Simulation summary

rev-vdW-DF2 predicts that WS2 (P63mc, hexagonal) has a lowest optical phonon at the zone centre (negative if imaginary) of 24.88 cm⁻¹. DFT (PBEsol) gives PbGe (Imm2, orthorhombic) a lowest optical phonon at the zone centre (negative if imaginary) of 11.09 cm⁻¹.